gaseous CoCl2(NH3)⁻, triplet, in loosely held pieces, anion of: amminedichlorocobalt
functional: ωB97X-D3(BJ)
minimum interatomic separation between Co and Cl: 2.177 Å
Co–N distance: 3.331 Å

gaseous [CoCl2]2
functional: PBE0-D3(BJ)
remark: a ground state's spin is unsure
shortest Co–Cl bond distance between the central atom and a ligand: 2.101 Å
largest Co-Cl separation between central Co and a ligand Cl: 2.276 Å
partial charge on the central Co from IAO population analysis: 1.17 e
q_Bader(Co), central atom: 1.17 e
M···M distance (M = central atom): 3.103 Å

gaseous CoCl2Br⁺, quartet, rearranged, cation of: bromodichlorocobalt
functional: ωB97X-D3(BJ)
minimum interatomic separation between Co and Cl: 2.058 Å
Co–Br distance: 2.614 Å

gaseous CoCl2(PMe3), name: dichloro(trimethylphosphine)cobalt
functional: ωB97X-D3(BJ)
smallest cobalt–chlorine internuclear separation (central atom to ligand): 2.160 Å
center-to-ligand d_max(Co–Cl): 2.173 Å
Co–P distance: 2.353 Å
chlorine–cobalt–chlorine angle: 152 °
narrowest Cl–Co–P angle: 100 °
largest Cl–Co–P bond angle: 108 °